Simulation summary

InAlN2 [Pna21], (100) surface, 8.6 Å film
functional: PBE
electron affinity: 4.30 eV